{"compound": "lead(100) surface", "space_group": "No. 225", "method": "r²SCAN+rVV10", "surface energy [J/m2]": 0.48, "measured": "Pb (Fm-3m): mean surface energy = 0.56 J/m² (generally measured just below the melting point)"}
{"compound": "Nb2CAs MAX phase(10-12) surface", "space_group": "No. 194", "method": "r²SCAN", "surface energy [J/m2]": 1.97}